{"compound": "CoNi2CuAl4", "space_group": "R-3m, rhombohedral", "system": "Pd_Ni defect, 1 of 8 replaced", "method": "HSE06", "substitution energy [eV]": -0.43}
{"compound": "WSnS2Se2", "space_group": "P-6m2, hexagonal", "system": "In_Sn defect, 1 of 4 replaced", "method": "HSE06+D3(BJ)", "substitution energy [eV]": -0.32}
{"compound": "InGa5AsSb5", "space_group": "P3m1, trigonal", "system": "P_Sb defect (site 1 of 5), 1 of 20 replaced", "method": "PBEsol", "substitution energy [eV]": -0.21}
{"compound": "wurtzite zinc oxide", "system": "Se_Zn defect, 1 of 18 replaced", "method": "r2SCAN", "substitution energy [eV]": 5.08}
{"compound": "Na2PdO3", "space_group": "C2/m, monoclinic", "system": "Li_Na defect (site 2 of 3), 1 of 12 replaced", "method": "AM05", "remark": "doubtful: it includes the strain energy of another functional's geometry", "substitution energy [eV]": -0.94}
{"compound": "1T-NbS2", "space_group": "P-3m1", "system": "Ta substituting for Nb, 1 in 9", "method": "mBEEF", "remark": "doubtful: it includes the strain energy of another functional's geometry", "substitution energy [eV]": -0.06}
{"compound": "Mg8LaSb6", "space_group": "R-3, rhombohedral", "system": "Pb_Sb defect, 1 of 12 replaced", "method": "r2SCAN", "remark": "doubtful", "substitution energy [eV]": 0.71}
{"compound": "SrMgZnGa2", "space_group": "I-4m2, tetragonal", "system": "Li_Ga defect, 1 of 10 replaced", "method": "r2SCAN+SOC", "remark": "doubtful: it includes the strain energy of another functional's geometry", "substitution energy [eV]": 1.12}
{"compound": "Ca2Pd4Ge3Si", "space_group": "C222", "system": "La substituting for Ca, 1 in 6", "method": "r2SCAN", "substitution energy [eV]": -0.90}
{"compound": "L10 NiFe", "space_group": "P4/mmm, tetragonal", "system": "Si_Fe defect, 1 of 16 replaced", "method": "PBEsol", "substitution energy [eV]": -1.40}
{"compound": "ScCoZn", "space_group": "P31m, trigonal", "system": "Ir_Co defect (next to 6 Sc and 3 Zn), 1 of 9 replaced", "method": "r2SCAN", "substitution energy [eV]": -1.64}
{"compound": "MoP2", "space_group": "Cmc21", "system": "Zr substituting for Mo, 1 in 12", "method": "HSE06", "substitution energy [eV]": -0.26}
{"compound": "wolframite-type magnesium tungstate", "space_group": "P2/c, monoclinic", "system": "Mn_W defect, 1 of 4 replaced", "method": "HSE06", "remark": "doubtful: it includes the strain energy of another functional's geometry", "substitution energy [eV]": 7.01}
{"compound": "Pd2AuGa2", "space_group": "P4/mbm", "system": "Cd substituting for Au, 1 in 6", "method": "PBEsol", "substitution energy [eV]": -0.16}
{"compound": "NiRh2S4", "space_group": "I4_1/amd, tetragonal", "system": "Br_S defect, 1 of 16 replaced", "method": "r2SCAN", "substitution energy [eV]": 0.56}
{"compound": "ordered Sr0.25Ca0.75Cu", "space_group": "P3m1, trigonal", "system": "Ta_Ca defect (site 3 of 3), 1 of 12 replaced", "method": "PBEsol", "remark": "doubtful", "substitution energy [eV]": 2.80}
{"compound": "ordered SnS1.5Te0.5", "space_group": "P1, triclinic", "system": "As_Te defect (site 1 of 2), 1 of 4 replaced", "method": "r2SCAN+D3(BJ)", "remark": "doubtful", "substitution energy [eV]": 0.68}
{"compound": "Y2ScAlO6", "space_group": "R-3, rhombohedral", "system": "Pb_Sc defect, 1 of 4 replaced", "method": "PBEsol", "substitution energy [eV]": 8.62}
{"compound": "Ba2IrO4", "space_group": "I4/mmm", "system": "Cd substituting for Ir, 1 in 5", "method": "SOGGA", "remark": "doubtful: it includes the strain energy of another functional's geometry", "substitution energy [eV]": -1.35}
{"compound": "V7Ge", "space_group": "Pm-3, cubic", "system": "Al_Ge defect, 1 of 4 replaced", "method": "vdW-DF2", "remark": "doubtful: it includes the strain energy of another functional's geometry", "substitution energy [eV]": -0.07}
{"compound": "Y2PtAl6Ge4", "space_group": "R-3m, rhombohedral", "system": "Si_Ge defect (7-fold site), 1 of 16 replaced", "method": "BEEF-vdW", "remark": "doubtful: it includes the strain energy of another functional's geometry", "substitution energy [eV]": 0.13}
{"compound": "Mg2Sc6O", "space_group": "Fm-3m, cubic", "system": "Ni_Mg defect, 1 of 8 replaced", "method": "r2SCAN", "substitution energy [eV]": 0.06}
{"compound": "Cd3Zn2S3Te2", "space_group": "Cm, monoclinic", "system": "Hg_Cd defect (site 2 of 3), 1 of 9 replaced", "method": "r2SCAN", "substitution energy [eV]": 1.08}
{"compound": "SnSb2Te4", "space_group": "R-3m", "system": "V substituting for Sb, 1 in 8", "method": "rVV10", "substitution energy [eV]": 0.14}
{"compound": "Cu6ZnO8", "space_group": "I4/mmm", "system": "F substituting for O, 1 in 16", "method": "r2SCAN", "substitution energy [eV]": -0.94}
{"compound": "Heusler MnCo2Si", "space_group": "Fm-3m, cubic", "system": "Ga_Si defect, 1 of 8 replaced", "method": "PET-OMat-S (machine-learned potential)", "substitution energy [eV]": 0.65}
{"compound": "MgPb3Sn2Te6", "space_group": "P-1, triclinic", "system": "Sb_Te defect (next to 3 Pb and 3 Sn), 1 of 18 replaced", "method": "PBEsol", "substitution energy [eV]": 0.94}
{"compound": "Sr2MgIr4Sb3", "space_group": "C222, orthorhombic", "system": "Pd_Ir defect (site 1 of 3), 1 of 12 replaced", "method": "r2SCAN+SOC", "remark": "doubtful: it includes the strain energy of another functional's geometry", "substitution energy [eV]": -0.55}
{"compound": "ZrTi2C3", "space_group": "I4/mmm, tetragonal", "system": "N_C defect (next to 2 Ti and 4 Zr), 1 of 15 replaced", "method": "BEEF-vdW", "remark": "doubtful: it includes the strain energy of another functional's geometry", "substitution energy [eV]": -2.14}
{"compound": "Hf2ZnC", "space_group": "P63/mmc", "system": "Si substituting for C, 1 in 8", "method": "HSE06", "remark": "doubtful: it includes the strain energy of another functional's geometry", "substitution energy [eV]": 3.22}
{"compound": "γ-Nb4N3", "space_group": "I4/mmm, tetragonal", "system": "Re_Nb defect (5-fold site), 1 of 20 replaced", "method": "SevenNet-0 (machine-learned potential)", "substitution energy [eV]": 2.69}
{"compound": "Co5Al6", "space_group": "C2/m, monoclinic", "system": "Ga_Al defect (12-fold site), 1 of 18 replaced", "method": "rev-vdW-DF2", "remark": "doubtful: it includes the strain energy of another functional's geometry", "substitution energy [eV]": 0.42}